Relaxed structures from a DFT study of these cases:
- a regular Si-Si bond with added 2 H near the interface of SiO2 on relaxed Si0.5Ge0.5(001)
- a regular Si-Si bond near the interface of SiO2 on relaxed Si0.5Ge0.5(001)

They can include metastable forms and reference structures, such as a clean host or a free molecule. Learned potentials proposed many of the starting structures, and made any amorphous part.

A periodic cell (Ge47H6O72Si89), relaxed in r2SCAN:
214
Lattice="11.1006 0 0 0 11.1006 0 0.0499 0.6202 30.3851" pbc="T T T"
H 2.747 8.316 0.031
O 10.444 5.607 0.154
O 10.88 0.301 0.393
O 5.368 9.209 0.419
O 3.54 10.99 0.431
Ge 6.655 1.157 0.523
Ge 1.693 7.319 0.504
Si 0.919 1.414 0.745
H 2.93 2.948 0.708
Si 3.915 4.053 0.697
H 5.705 5.641 0.723
Si 6.914 6.511 0.76
Si 9.569 4.473 0.921
Si 9.886 10.194 0.863
Si 5.897 8.378 1.734
Si 2.703 0.337 1.803
Ge 5.633 2.923 1.907
Si 2.793 5.724 1.928
Ge 0.123 8.544 1.967
Si 8.217 0.154 2.068
Ge 11.014 3.028 2.073
Si 8.3 5.67 2.381
Ge 4.267 7.164 3.184
Ge 4.136 1.575 3.302
Si 1.551 9.905 3.3
Ge 9.612 1.582 3.433
Si 1.418 4.385 3.361
Ge 9.787 7.185 3.433
Si 6.969 9.778 3.357
Si 6.924 4.203 3.507
Ge 0.042 0.132 4.691
Si 2.791 2.989 4.714
Ge 5.513 5.687 4.731
Si 2.882 8.52 4.672
Ge 5.514 11.187 4.692
Ge 0.034 5.704 4.799
Si 8.374 8.535 4.791
Si 8.313 2.929 4.885
Ge 1.434 1.563 6.1
Si 4.12 4.338 6.142
Ge 1.493 7.132 6.107
Ge 6.993 7.078 6.116
Si 4.152 9.862 6.133
Si 9.738 9.899 6.142
Ge 6.941 1.476 6.156
Si 9.706 4.334 6.177
Ge 0.034 2.963 7.523
Ge 5.553 2.959 7.511
Si 2.783 5.697 7.528
Si 8.335 5.685 7.537
Ge 0.053 8.528 7.515
Ge 5.584 8.518 7.505
Si 2.784 11.234 7.5
Si 8.354 11.221 7.532
Ge 4.137 1.546 8.903
Ge 9.713 1.544 8.908
Si 1.427 4.333 8.91
Si 6.98 4.313 8.912
Ge 4.161 7.103 8.896
Ge 9.706 7.106 8.899
Si 1.446 9.887 8.922
Si 6.988 9.873 8.906
Si 2.794 2.977 10.285
Si 8.36 2.958 10.286
Ge 5.561 5.683 10.287
Ge 11.1 5.669 10.294
Si 2.807 8.509 10.294
Si 8.329 8.515 10.281
Ge 0.032 11.243 10.316
Ge 5.583 11.247 10.293
Ge 1.452 1.591 11.705
Ge 7.006 1.575 11.699
Si 4.146 4.331 11.676
Si 9.698 4.304 11.695
Ge 1.436 7.069 11.67
Ge 6.968 7.104 11.679
Si 4.175 9.876 11.668
Si 9.684 9.869 11.653
Si 8.315 5.667 13.042
Ge 11.071 8.475 12.999
Si 2.847 11.26 13.039
Ge 0.033 3 13.124
Ge 5.6 3.041 13.068
Si 2.77 5.639 13.087
Ge 5.543 8.504 13.089
Si 8.367 11.237 13.067
Si 1.39 9.881 14.274
Ge 4.256 1.577 14.437
Ge 9.709 6.999 14.421
Si 7.024 9.842 14.425
Ge 9.703 1.573 14.482
Si 6.936 4.442 14.521
Ge 4.073 7.085 14.468
Si 1.454 4.316 14.579
Si 2.624 8.518 15.728
Si 8.319 3.03 15.817
Si 8.385 8.46 15.775
Ge 0.079 11.212 15.779
Ge 5.708 11.235 15.823
Si 2.825 2.864 15.911
Ge 0.052 5.738 15.975
Ge 5.506 5.833 15.967
Ge 3.742 10.249 16.874
Si 2.005 0.843 16.983
Si 10.188 9.405 16.962
Si 0.834 7.756 17.093
Si 7.125 1.556 17.164
Ge 9.814 4.159 17.34
Si 4.215 4.264 17.267
Si 6.946 7.314 17.263
H 10.805 3.09 17.823
O 8.347 0.908 18.084
O 7.625 6.197 18.225
O 6.365 8.457 18.304
H 3.928 9.866 18.334
Si 5.494 2.634 18.426
O 3.26 5.072 18.383
O 9.795 9.836 18.51
O 1.82 0.737 18.645
O 1.061 7.664 18.741
O 4.314 1.566 18.839
Si 8.796 5.473 19.067
Si 8.898 10.987 19.209
O 0.855 5.206 19.547
Si 2.872 1.553 19.571
O 2.193 3.002 19.632
Si 2.334 4.583 19.627
O 9.823 6.629 19.587
O 6.201 3.086 19.817
Si 0.321 6.71 19.821
Si 6.534 9.074 19.794
O 7.582 10.298 19.864
O 9.828 0.666 20.304
O 5.089 9.603 20.334
O 8.103 4.797 20.375
O 7.029 7.928 20.849
Si 6.682 4.196 20.872
O 5.523 5.323 20.933
O 3.143 1.026 21.059
O 2.938 4.992 21.059
O 3.884 7.396 21.105
O 0.649 7.191 21.323
Si 4.162 5.877 21.589
Si 4.301 8.889 21.567
Si 10.393 11.403 21.786
O 3.007 9.718 22.034
O 9.86 9.903 22.026
O 0.895 11.377 22.034
Si 2.493 11.246 22.237
O 6.886 3.455 22.283
Si 6.802 7.912 22.458
O 5.405 8.702 22.762
O 9.766 1.306 22.874
Si 0.514 6.933 22.91
O 6.766 6.409 23.03
O 10.958 5.492 23.228
O 4.155 5.772 23.203
O 7.992 8.603 23.244
Si 9.496 9.101 23.366
O 1.94 7.071 23.637
O 10.619 7.99 23.592
O 3.027 0.642 23.682
Si 6.535 3.018 23.794
O 5.164 2.178 23.854
O 7.673 2.008 24.328
Si 9.283 1.978 24.257
O 9.823 3.474 24.267
Si 3.176 6.344 24.364
Si 10.075 5.025 24.501
Si 7.088 5.883 24.533
Si 4.022 1.416 24.705
O 6.486 4.383 24.684
O 8.691 5.837 24.657
O 9.446 10.015 24.663
O 2.708 5.11 25.276
O 3.927 7.427 25.292
O 3.165 2.549 25.453
O 9.845 1.24 25.584
O 6.479 6.929 25.62
O 4.665 11.54 25.838
O 10.886 5.249 25.873
Si 10.105 10.777 25.884
O 0.597 10.466 25.986
Si 3.178 3.931 26.264
Si 5.16 7.585 26.328
O 5.269 9.149 26.738
O 4.611 4.251 26.939
Si 4.481 10.525 27.098
O 2.891 10.248 27.273
O 9.431 10.255 27.263
Si 1.41 10.853 27.34
O 1.331 1.353 27.445
Si 10.596 5.044 27.442
O 2.159 3.81 27.487
O 4.904 6.754 27.697
O 9.087 5.532 27.794
O 10.761 3.476 27.868
Si 1.11 2.786 28.132
Si 5.092 5.208 28.154
O 0.579 5.955 28.239
O 6.642 4.833 28.401
O 4.987 11.139 28.528
Si 10.162 9.684 28.59
O 0.604 10.226 28.601
O 10.291 8.084 28.656
Si 7.997 5.47 28.986
Si 0.199 7.031 29.391
O 4.239 4.986 29.496
O 7.646 6.938 29.633
H 7.449 2.314 29.693
O 1.409 2.655 29.696
O 9.315 10.204 29.86
O 8.595 4.495 30.157
Si 5.049 11.276 30.165

A periodic cell (Ge47H6O72Si89), relaxed in r2SCAN:
214
Lattice="11.1006 0 0 0 11.1006 0 0.0499 0.6202 30.3851" pbc="T T T"
H 2.75 8.315 0.032
O 10.444 5.61 0.156
O 10.879 0.301 0.392
O 5.367 9.209 0.42
O 3.539 10.99 0.431
Ge 6.655 1.156 0.523
Ge 1.694 7.32 0.505
Si 0.918 1.414 0.744
H 2.931 2.948 0.707
Si 3.916 4.053 0.697
H 5.704 5.643 0.72
Si 6.913 6.513 0.759
Si 9.569 4.474 0.922
Si 9.886 10.193 0.864
Si 5.896 8.378 1.735
Si 2.702 0.337 1.802
Ge 5.632 2.922 1.907
Si 2.793 5.723 1.928
Ge 0.122 8.544 1.968
Si 8.217 0.154 2.068
Ge 11.014 3.027 2.073
Si 8.299 5.67 2.381
Ge 4.266 7.163 3.185
Ge 4.135 1.575 3.302
Si 1.551 9.905 3.3
Ge 9.612 1.582 3.433
Si 1.418 4.384 3.361
Ge 9.786 7.184 3.433
Si 6.968 9.778 3.357
Si 6.924 4.202 3.507
Ge 0.042 0.131 4.691
Si 2.79 2.989 4.715
Ge 5.512 5.686 4.731
Si 2.881 8.52 4.672
Ge 5.513 11.187 4.691
Ge 0.034 5.703 4.799
Si 8.374 8.535 4.791
Si 8.313 2.928 4.885
Ge 1.433 1.563 6.101
Si 4.12 4.338 6.142
Ge 1.493 7.131 6.107
Ge 6.992 7.078 6.116
Si 4.151 9.861 6.133
Si 9.738 9.898 6.143
Ge 6.94 1.475 6.156
Si 9.705 4.334 6.177
Ge 0.033 2.963 7.523
Ge 5.553 2.959 7.511
Si 2.782 5.696 7.528
Si 8.334 5.685 7.537
Ge 0.052 8.527 7.515
Ge 5.584 8.517 7.505
Si 2.784 11.233 7.5
Si 8.353 11.22 7.532
Ge 4.137 1.546 8.904
Ge 9.712 1.544 8.908
Si 1.427 4.333 8.911
Si 6.98 4.313 8.912
Ge 4.161 7.103 8.896
Ge 9.706 7.106 8.9
Si 1.445 9.887 8.922
Si 6.988 9.872 8.907
Si 2.793 2.977 10.285
Si 8.36 2.958 10.287
Ge 5.56 5.682 10.287
Ge 11.099 5.669 10.294
Si 2.807 8.508 10.294
Si 8.329 8.515 10.281
Ge 0.031 11.243 10.316
Ge 5.582 11.247 10.293
Ge 1.452 1.59 11.705
Ge 7.005 1.575 11.699
Si 4.146 4.331 11.676
Si 9.697 4.304 11.695
Ge 1.436 7.069 11.67
Ge 6.968 7.103 11.679
Si 4.174 9.875 11.668
Si 9.684 9.869 11.653
Si 8.314 5.667 13.042
Ge 11.071 8.474 12.999
Si 2.847 11.26 13.039
Ge 0.033 3 13.124
Ge 5.599 3.041 13.068
Si 2.77 5.639 13.087
Ge 5.543 8.504 13.089
Si 8.367 11.237 13.067
Si 1.39 9.881 14.274
Ge 4.255 1.578 14.437
Ge 9.708 7 14.421
Si 7.024 9.842 14.425
Ge 9.702 1.574 14.482
Si 6.936 4.442 14.522
Ge 4.072 7.085 14.468
Si 1.453 4.316 14.579
Si 2.624 8.518 15.728
Si 8.319 3.03 15.817
Si 8.384 8.461 15.775
Ge 0.079 11.213 15.779
Ge 5.708 11.235 15.823
Si 2.825 2.864 15.912
Ge 0.052 5.739 15.975
Ge 5.505 5.834 15.967
Ge 3.742 10.25 16.873
Si 2.004 0.843 16.983
Si 10.188 9.406 16.963
Si 0.834 7.757 17.093
Si 7.124 1.556 17.165
Ge 9.815 4.16 17.339
Si 4.214 4.265 17.267
Si 6.946 7.315 17.262
H 10.808 3.092 17.82
O 8.347 0.909 18.085
O 7.625 6.197 18.224
O 6.364 8.458 18.304
H 3.928 9.867 18.334
Si 5.493 2.635 18.426
O 3.259 5.071 18.385
O 9.796 9.837 18.511
O 1.819 0.737 18.645
O 1.061 7.665 18.742
O 4.313 1.568 18.839
Si 8.796 5.474 19.066
Si 8.898 10.988 19.21
O 0.855 5.207 19.549
Si 2.871 1.553 19.572
O 2.19 3.001 19.634
Si 2.333 4.583 19.629
O 9.822 6.631 19.587
O 6.201 3.087 19.816
Si 0.32 6.712 19.821
Si 6.534 9.074 19.794
O 7.582 10.298 19.864
O 9.827 0.668 20.305
O 5.089 9.603 20.334
O 8.103 4.798 20.375
O 7.029 7.928 20.849
Si 6.682 4.196 20.872
O 5.523 5.323 20.933
O 3.142 1.025 21.059
O 2.937 4.991 21.061
O 3.883 7.396 21.106
O 0.647 7.194 21.324
Si 4.161 5.877 21.59
Si 4.302 8.888 21.567
Si 10.393 11.404 21.787
O 3.008 9.717 22.034
O 9.857 9.905 22.028
O 0.895 11.374 22.033
Si 2.493 11.245 22.237
O 6.886 3.454 22.282
Si 6.803 7.91 22.457
O 5.406 8.7 22.762
O 9.77 1.309 22.876
Si 0.513 6.935 22.91
O 6.766 6.406 23.029
O 10.955 5.495 23.228
O 4.156 5.773 23.204
O 7.993 8.599 23.245
Si 9.495 9.102 23.368
O 1.94 7.072 23.636
O 10.621 7.995 23.594
O 3.026 0.641 23.682
Si 6.536 3.017 23.793
O 5.168 2.172 23.852
O 7.678 2.013 24.328
Si 9.288 1.98 24.259
O 9.832 3.474 24.274
Si 3.175 6.345 24.364
Si 10.076 5.027 24.503
Si 7.086 5.881 24.532
Si 4.023 1.416 24.703
O 6.481 4.381 24.683
O 8.688 5.833 24.658
O 9.441 10.016 24.665
O 2.707 5.111 25.277
O 3.926 7.429 25.293
O 3.168 2.552 25.449
O 9.846 1.239 25.586
O 6.478 6.928 25.618
O 4.663 11.541 25.839
O 10.888 5.259 25.874
Si 10.103 10.775 25.885
O 0.595 10.462 25.985
Si 3.179 3.932 26.263
Si 5.16 7.585 26.328
O 5.27 9.15 26.737
O 4.612 4.253 26.938
Si 4.48 10.524 27.098
O 2.89 10.246 27.272
O 9.43 10.254 27.264
Si 1.409 10.851 27.339
O 1.331 1.351 27.441
Si 10.597 5.045 27.441
O 2.161 3.808 27.485
O 4.904 6.756 27.698
O 9.089 5.533 27.795
O 10.762 3.476 27.86
Si 1.11 2.785 28.128
Si 5.093 5.209 28.153
O 0.581 5.952 28.244
O 6.643 4.834 28.4
O 4.986 11.138 28.528
Si 10.162 9.683 28.59
O 0.604 10.227 28.601
O 10.293 8.082 28.655
Si 7.998 5.471 28.986
Si 0.2 7.031 29.392
O 4.24 4.986 29.496
O 7.647 6.938 29.633
H 7.448 2.314 29.693
O 1.406 2.654 29.693
O 9.316 10.2 29.861
O 8.596 4.495 30.157
Si 5.048 11.275 30.165

A periodic cell (Ge47H6O72Si89), relaxed in r2SCAN:
214
Lattice="11.1006 0 0 0 11.1006 0 0.0499 0.6202 30.3851" pbc="T T T"
O 10.411 5.518 0.067
O 11.004 0.406 0.341
O 5.275 9.152 0.426
O 3.518 10.992 0.431
Ge 6.624 1.143 0.507
Ge 1.626 7.321 0.466
H 8.552 8.025 0.545
H 5.37 5.746 0.602
Si 4.393 4.619 0.655
Si 7.506 6.996 0.714
Si 1.009 1.512 0.829
Si 9.942 10.333 0.773
Si 9.547 4.447 0.93
Si 5.838 8.304 1.724
Si 2.732 0.341 1.835
Ge 5.598 2.935 1.866
Si 2.709 5.707 1.891
Ge 0.095 8.604 1.911
Si 8.222 0.166 2.031
Ge 10.978 3.034 2.128
Si 8.33 5.687 2.391
Ge 4.2 7.148 3.166
Ge 4.147 1.604 3.3
Si 6.967 9.757 3.309
Si 1.532 9.917 3.288
Si 1.401 4.384 3.372
Ge 9.819 7.213 3.431
Ge 9.574 1.576 3.45
Si 6.904 4.231 3.468
Ge 0.03 0.14 4.69
Ge 5.547 0.104 4.661
Si 2.789 2.999 4.716
Ge 5.491 5.702 4.707
Si 2.864 8.535 4.661
Ge 0.056 5.741 4.808
Si 8.375 8.547 4.772
Si 8.295 2.967 4.87
Ge 6.941 1.501 6.147
Ge 1.427 1.572 6.094
Si 4.118 4.353 6.137
Ge 6.984 7.091 6.091
Ge 1.504 7.155 6.124
Si 4.158 9.885 6.099
Si 9.73 9.905 6.138
Si 9.706 4.36 6.159
Ge 0.028 2.982 7.51
Ge 5.547 2.971 7.507
Si 2.788 5.711 7.531
Si 8.326 5.7 7.52
Ge 0.045 8.542 7.516
Ge 5.581 8.535 7.482
Si 2.786 11.243 7.484
Si 8.353 11.24 7.521
Ge 4.132 1.556 8.896
Ge 9.714 1.558 8.898
Si 1.425 4.345 8.903
Si 6.98 4.325 8.902
Ge 4.168 7.12 8.889
Ge 9.698 7.116 8.892
Si 1.447 9.9 8.913
Si 6.984 9.888 8.89
Si 2.789 2.986 10.278
Si 8.358 2.968 10.277
Ge 5.563 5.695 10.279
Ge 11.095 5.679 10.286
Si 2.806 8.519 10.286
Si 8.324 8.529 10.269
Ge 0.033 11.256 10.307
Ge 5.579 11.257 10.284
Si 9.683 9.878 11.641
Ge 1.45 1.599 11.701
Ge 7.004 1.583 11.691
Si 4.145 4.341 11.666
Si 9.696 4.311 11.686
Ge 1.434 7.078 11.663
Ge 6.969 7.115 11.673
Si 4.174 9.884 11.661
Si 8.316 5.676 13.032
Ge 11.068 8.482 12.992
Si 2.845 11.265 13.032
Ge 0.029 3.006 13.117
Ge 5.597 3.049 13.059
Si 2.769 5.646 13.081
Ge 5.54 8.511 13.083
Si 8.366 11.241 13.058
Si 1.39 9.884 14.27
Ge 4.255 1.582 14.425
Ge 9.708 7.003 14.417
Si 7.024 9.846 14.419
Ge 9.703 1.576 14.475
Si 6.938 4.452 14.51
Ge 4.073 7.089 14.465
Si 1.45 4.32 14.57
Si 2.622 8.519 15.727
Si 8.318 3.037 15.803
Si 8.379 8.459 15.774
Ge 0.078 11.214 15.776
Ge 5.707 11.242 15.813
Si 2.82 2.864 15.898
Ge 0.051 5.741 15.972
Ge 5.512 5.84 15.963
Ge 3.745 10.251 16.868
Si 2.005 0.843 16.979
Si 10.188 9.401 16.952
Si 0.835 7.755 17.098
Si 7.127 1.563 17.151
Si 4.217 4.26 17.242
Ge 9.815 4.155 17.331
Si 6.95 7.314 17.28
H 10.807 3.082 17.804
O 8.361 0.912 18.053
O 7.629 6.187 18.232
O 6.381 8.451 18.335
H 3.938 9.866 18.328
Si 5.489 2.633 18.41
O 3.274 5.078 18.362
O 9.784 9.825 18.498
O 1.824 0.738 18.642
O 1.054 7.659 18.749
O 4.326 1.549 18.831
Si 8.799 5.455 19.07
Si 8.904 10.995 19.185
O 0.871 5.188 19.523
Si 2.884 1.548 19.565
O 2.223 3.003 19.618
Si 2.357 4.584 19.608
O 9.829 6.605 19.595
O 6.162 3.125 19.801
Si 0.327 6.684 19.821
Si 6.549 9.096 19.814
O 7.581 10.334 19.852
O 9.851 0.672 20.265
O 8.108 4.774 20.379
O 5.101 9.622 20.35
Si 6.663 4.219 20.862
O 5.553 5.395 20.915
O 7.066 7.984 20.896
O 2.968 5.001 21.035
O 3.141 1.028 21.058
O 3.877 7.422 21.099
O 0.662 7.119 21.335
Si 4.176 5.906 21.571
Si 4.301 8.907 21.575
Si 10.391 11.391 21.751
O 2.996 9.725 22.028
O 9.887 9.869 21.952
O 0.887 11.4 22.044
Si 2.487 11.253 22.237
O 6.792 3.474 22.276
Si 6.821 7.972 22.503
O 9.701 1.268 22.823
O 5.394 8.718 22.782
Si 0.516 6.89 22.925
O 6.818 6.465 23.069
O 4.177 5.79 23.184
O 10.997 5.452 23.312
O 7.985 8.717 23.299
Si 9.529 9.119 23.327
O 10.582 7.943 23.547
O 3.035 0.632 23.681
O 1.942 7.064 23.651
Si 6.477 3.046 23.796
O 5.055 2.303 23.93
O 9.594 3.505 24.075
Si 9.171 1.975 24.169
O 7.56 1.937 24.252
Si 3.175 6.303 24.354
Si 10.028 4.971 24.514
Si 7.125 5.916 24.567
O 9.653 10.088 24.574
Si 3.986 1.406 24.743
O 6.55 4.403 24.695
O 8.729 5.909 24.725
O 2.694 5.016 25.189
O 3.909 7.352 25.332
O 9.765 1.331 25.533
O 3.051 2.433 25.56
O 6.48 6.931 25.659
Si 10.167 10.896 25.831
O 4.706 11.518 25.825
O 10.8 4.935 25.924
O 0.673 10.768 25.989
Si 3.115 3.883 26.251
Si 5.14 7.54 26.366
O 5.233 9.107 26.77
O 4.571 4.19 26.889
Si 4.5 10.52 27.102
O 9.484 10.262 27.155
O 2.906 10.305 27.274
Si 1.449 10.947 27.403
O 2.108 3.891 27.49
Si 10.534 4.983 27.509
O 4.885 6.678 27.716
O 1.395 1.401 27.787
O 9.013 5.438 27.848
Si 5.043 5.114 28.131
O 0.471 6.086 28.112
O 10.798 3.51 28.166
Si 1.193 2.891 28.343
O 6.58 4.714 28.414
Si 10.152 9.739 28.532
O 0.632 10.129 28.535
O 5.01 11.123 28.537
O 10.13 8.146 28.758
Si 7.908 5.379 29.034
Si 0.104 7.063 29.354
O 4.158 4.839 29.463
H 7.389 2.267 29.646
O 7.487 6.835 29.632
O 9.364 10.482 29.72
O 1.636 2.904 29.891
O 8.51 4.447 30.235
Si 5.025 11.238 30.178
H 2.761 8.89 30.35

A periodic cell (Ge47H6O72Si89, charge +1, net moment 1 μB), relaxed in r2SCAN:
214
Lattice="11.1006 0 0 0 11.1006 0 0.0499 0.6202 30.3851" pbc="T T T"
O 10.369 5.537 0.079
O 11.019 0.402 0.338
Ge 1.634 7.313 0.442
O 5.275 9.132 0.418
O 3.542 11.007 0.425
Ge 6.677 1.087 0.484
H 8.521 8.009 0.508
Si 7.498 6.974 0.75
Si 1.024 1.505 0.835
Si 3.896 4.041 0.817
Si 9.97 10.318 0.779
Si 9.569 4.441 0.979
Si 5.834 8.297 1.732
Si 2.762 0.352 1.835
Ge 5.7 2.905 1.843
Si 2.721 5.74 1.91
Ge 0.128 8.601 1.917
Si 8.257 0.148 2.045
Ge 11.02 3.038 2.146
Si 8.362 5.698 2.425
Ge 4.225 7.158 3.181
Ge 4.184 1.603 3.306
Si 6.984 9.747 3.315
Si 1.559 9.926 3.291
Si 1.42 4.394 3.403
Ge 9.597 1.578 3.457
Si 6.924 4.256 3.485
Ge 9.855 7.225 3.455
Ge 0.048 0.139 4.699
Ge 5.574 0.096 4.678
Si 2.819 3.002 4.723
Ge 5.497 5.705 4.725
Si 2.872 8.54 4.673
Ge 0.071 5.743 4.84
Si 8.393 8.547 4.784
Si 8.306 2.962 4.874
Ge 1.448 1.573 6.098
Ge 7.003 7.091 6.103
Ge 1.522 7.162 6.145
Si 4.173 9.883 6.111
Si 9.746 9.907 6.149
Ge 6.96 1.5 6.162
Si 4.133 4.351 6.156
Si 9.713 4.356 6.173
Ge 0.044 2.978 7.516
Ge 5.564 2.969 7.521
Si 2.804 5.713 7.547
Si 8.339 5.698 7.535
Ge 0.057 8.545 7.532
Ge 5.595 8.534 7.495
Si 2.801 11.243 7.493
Si 8.372 11.24 7.535
Ge 4.144 1.556 8.907
Ge 9.731 1.558 8.911
Si 1.435 4.346 8.912
Si 6.992 4.324 8.916
Ge 4.183 7.12 8.904
Ge 9.71 7.116 8.904
Si 1.46 9.903 8.925
Si 6.998 9.889 8.901
Si 2.799 2.986 10.286
Si 8.371 2.967 10.287
Ge 5.576 5.695 10.293
Ge 11.106 5.678 10.296
Si 2.817 8.52 10.296
Si 8.334 8.529 10.28
Ge 0.047 11.257 10.32
Ge 5.591 11.256 10.295
Ge 1.461 1.602 11.712
Ge 7.015 1.584 11.699
Si 4.154 4.341 11.675
Si 9.706 4.311 11.697
Ge 1.444 7.079 11.671
Ge 6.98 7.117 11.684
Si 4.183 9.885 11.672
Si 9.694 9.879 11.651
Si 8.324 5.676 13.041
Ge 11.077 8.481 13
Si 2.853 11.267 13.042
Ge 0.038 3.007 13.128
Ge 5.606 3.049 13.067
Si 2.776 5.646 13.089
Ge 5.547 8.511 13.092
Si 8.375 11.243 13.067
Si 1.396 9.885 14.278
Ge 4.261 1.585 14.434
Ge 9.716 7.002 14.424
Si 7.031 9.848 14.425
Ge 9.709 1.578 14.484
Si 6.944 4.452 14.518
Ge 4.079 7.09 14.474
Si 1.457 4.323 14.581
Si 2.627 8.52 15.734
Si 8.323 3.039 15.812
Si 8.385 8.459 15.777
Ge 0.08 11.213 15.782
Ge 5.711 11.241 15.817
Si 2.825 2.866 15.908
Ge 0.056 5.742 15.982
Ge 5.515 5.837 15.97
Ge 3.748 10.253 16.872
Si 2.007 0.843 16.982
Si 10.189 9.399 16.959
Si 0.839 7.757 17.104
Si 7.127 1.563 17.153
Ge 9.817 4.159 17.343
Si 4.22 4.262 17.258
Si 6.952 7.315 17.279
H 10.807 3.087 17.821
O 8.356 0.906 18.055
O 7.632 6.2 18.244
O 6.368 8.454 18.325
H 3.939 9.871 18.333
Si 5.491 2.632 18.418
O 3.279 5.075 18.384
O 9.777 9.818 18.504
O 1.823 0.736 18.644
O 4.325 1.551 18.84
O 1.057 7.662 18.756
Si 8.799 5.463 19.08
Si 8.893 10.988 19.186
O 0.87 5.193 19.537
Si 2.881 1.547 19.567
O 2.215 3 19.629
Si 2.352 4.58 19.622
O 9.829 6.61 19.615
O 6.171 3.112 19.812
Si 0.329 6.691 19.828
Si 6.534 9.093 19.805
O 7.569 10.329 19.855
O 9.839 0.667 20.267
O 8.102 4.785 20.39
O 5.084 9.608 20.35
Si 6.665 4.211 20.868
O 5.538 5.37 20.941
O 7.047 7.974 20.885
O 3.137 1.022 21.061
O 2.951 4.989 21.06
O 3.87 7.406 21.14
O 0.671 7.134 21.343
Si 4.163 5.885 21.595
Si 4.293 8.901 21.583
Si 10.383 11.386 21.748
O 2.99 9.72 22.045
O 9.88 9.866 21.959
O 0.878 11.395 22.049
Si 2.478 11.249 22.234
O 6.81 3.467 22.287
Si 6.808 7.966 22.488
O 9.695 1.263 22.826
O 5.393 8.725 22.789
Si 0.52 6.906 22.927
O 6.782 6.457 23.059
O 4.152 5.758 23.217
O 11.013 5.459 23.313
O 7.983 8.68 23.291
Si 9.518 9.11 23.327
O 10.587 7.951 23.564
O 3.022 0.64 23.683
O 1.938 7.081 23.676
Si 6.487 3.041 23.801
O 5.059 2.307 23.942
O 9.616 3.5 24.088
Si 9.181 1.97 24.173
O 7.57 1.942 24.279
Si 3.16 6.308 24.37
Si 10.028 4.978 24.495
Si 7.122 5.911 24.543
O 9.598 10.079 24.581
Si 3.981 1.407 24.731
O 6.55 4.401 24.705
O 8.724 5.91 24.69
O 2.65 5.043 25.246
O 3.912 7.335 25.364
O 9.791 1.324 25.533
O 3.045 2.445 25.557
O 6.494 6.922 25.658
Si 10.155 10.878 25.822
O 4.691 11.529 25.829
O 10.771 4.974 25.927
O 0.662 10.705 25.967
Si 3.122 3.884 26.241
Si 5.169 7.555 26.349
O 5.257 9.114 26.761
O 4.596 4.211 26.855
Si 4.501 10.518 27.094
O 9.479 10.269 27.164
O 2.911 10.265 27.258
Si 1.448 10.896 27.369
Si 10.493 4.963 27.504
O 2.217 3.859 27.593
O 1.406 1.368 27.717
O 4.95 6.69 27.73
O 8.966 5.376 27.89
O 10.802 3.462 28.077
Si 5.108 5.131 28.064
O 0.446 6.026 28.149
Si 1.17 2.828 28.307
Si 10.154 9.729 28.527
O 0.637 10.115 28.528
O 5.004 11.117 28.53
O 6.536 4.634 28.552
O 10.128 8.129 28.731
H 3.156 4.487 28.943
Si 7.902 5.32 29.116
O 4.002 4.819 29.355
Si 0.084 7.05 29.36
H 7.44 2.213 29.622
O 7.407 6.754 29.699
O 9.382 10.46 29.732
O 1.611 2.875 29.852
Si 5.038 11.219 30.172
O 8.536 4.398 30.295
H 2.776 8.86 30.302
